Calculated properties

## molybdenum monophosphide (MoP) (space group #187), vacancy-mediated migration of Al, substitutional on the Mo site, paired with V_Mo
DFT (r2SCAN) results
remark: not checked against measurements; a structure wasn't relaxed in its final electronic state
impurity–vacancy binding energy (positive if attractive): 0.23 eV

## amorphous InGaZnO_x (In/Ga/Zn molar ratio 1/3/2), O atom (neighbours Ga at 1.85 Å (which has 4 O), Ga at 1.85 Å (4 O), Zn at 1.89 Å (3 O); 2.84 Å from the defect) at an O vacancy (charge 0; the missing O was bonded to 2 Ga and 1 Zn; nearest metals Ga at 1.5 Å, Ga at 1.8 Å, Zn at 2.7 Å, Ga at 3.4 Å and Zn at 3.5 Å)
LAK with a full core hole on r2SCAN geometries results
remark: such values missed their lab check; a learned potential made the glass
O K-edge XAS onset shift vs. the same atom in the defect-free structure: 0.36 eV
O K-edge XANES centroid shift (same atom, with defect minus without): 0.11 eV

## (0001) face of β-Si₃N₄ bearing 6.0 NH₂ and 6.0 NH per 100 Å², reaction N-H* + SiH3(NiPr2) → N-SiH2(NiPr2)* + H2 (first ligand exchange), cell area 1.50 nm²
transition-state theory on HSE06-D3(BJ)//r2SCAN+rVV10 with a ωB97M-V cluster correction results
remark: r2SCAN+rVV10 missed its lab check on barriers; a higher saddle may lie on the way
base-10 log of the elementary-step rate constant, in s⁻¹, from the adsorbed initial state at 100 °C: -7.7
base-10 log of the elementary-step rate constant, in s⁻¹, from the adsorbed initial state at 200 °C: -3.5
base-10 log of the elementary-step rate constant, in s⁻¹, from the adsorbed initial state at 300 °C: -0.8
base-10 log of the elementary-step rate constant, in s⁻¹, from the adsorbed initial state at 400 °C: 1.1

## HF₂⁻ attack on the phosphosilicate glass (PSG) model cluster Si(OH)₃-OPO(OH)₂ in water with rupture of the Si–O bond, 3 additional explicit water molecules, 1 M etchant, associative mechanism
r2SCAN-D4/SMD//B3LYP-D4 results
remark: this method missed its lab check; the change with temperature is unreliable
common logarithm of the transition-state theory (TST) rate per bond per second in 1 molar etchant at 80 °C: 7.9